crystal, system, functional, remark, oxygen 1s binding energy minus its average over the interior of the amorphous Al₂O₃ lacking the defect [eV]
Al2O3 on 4H-SiC(0001), O atom (bonded to 4 Al at 1.85 to 2.27 Å; 2.4 Å from the defect's centre; 2.2 Å into the amorphous Al2O3 from the interface at the C face (000-1) of 4H-SiC) at an O vacancy (charge +2; 2.1 Å into the amorphous Al2O3 from the interface at the C face (000-1) of 4H-SiC) in a stack, r2SCAN ΔSCF on HSE06 geometries, atoms' shifts narrowly missed their lab check; one small model of the interface; includes a wider rearrangement of the stack, 1.02